Simulation summary

Task: estimate the DFT-HSE06 result for a Fe_i center in w-InN (charge state +2, 4 unpaired electrons).
Answer: Fe–N distance to the 3 nearest N neighbors 1.98 Å, Fe–N bond-stretching force constant (3 nearest N neighbours) 6.8 eV/Å², Fe–In distance to the 3 nearest In neighbors 2.61 Å, Fe–In bond-stretching force constant (3 nearest In neighbours) 6.1 eV/Å², 4th to 6th shortest Fe–In interatomic distance 2.80 Å and bond-stretching force constant k between Fe and its 4th through 6th closest In atoms 3.4 eV/Å²